crystal & symmetry & case & theory & result \\
\hline
GaN & - & shear strain of +4.5% between the [0001] and [1$\bar{1}$00] directions & PET-OMAD-S (machine-learned potential) & strain-induced change in total energy 6.297 meV per atom; shearing stress (τ) 3.889 GPa \\
Br$_{6}$CsW & R$\bar{3}$m, no. 166 & +4.5% equibiaxial strain in (0001) & HSE & strain-induced change in total energy 3.242 meV per atom; average of the two in-plane principal stresses (tension taken as positive) 0.222 GPa \\
CSi$_{5}$ & P3m1, no. 156 & +1.6% equibiaxial strain in (0001) & Tersoff (force field) & strain-induced change in total energy 6.005 meV per atom; average of the two in-plane principal stresses (tension taken as positive) 3.600 GPa \\
CdBe3S3Se & Pmm2 & -1.5% uniaxial strain along [100] & r²SCAN & strain-induced change in total energy 1.569 meV per atom; stress along the uniaxial loading direction (positive for tension) -1.938 GPa \\
Ga2AlInAs3Sb & Cm & +2% biaxial strain in the (100) plane, other dimensions held & PET-OMat-S (machine-learned potential) & strain-induced change in total energy 8.612 meV per atom; average of the two in-plane principal stresses (tension taken as positive) 2.456 GPa \\
Rb4AlGa3Si2Ge2 & Imm2 & +0.8% uniaxial strain along [001] & PET-MAD-S 1.6+D3(BJ) (machine-learned potential) & strain-induced change in total energy 0.599 meV per atom; stress along the uniaxial loading direction (positive for tension) 0.782 GPa \\
MgPb2SnS4 & P2/m & +1.2% uniaxial strain along [100] & GGA-PBEsol & strain-induced change in total energy 0.637 meV per atom; stress along the uniaxial loading direction (positive for tension) 0.728 GPa \\
3R-AlCuO$_{2}$ & - & biaxially strained by +3% in the (10$\bar{1}$0) plane, cell otherwise fixed & rigid-ion Morse (force field) & strain-induced change in total energy 28.37 meV per atom; average of the two in-plane principal stresses (tension taken as positive) 13.91 GPa \\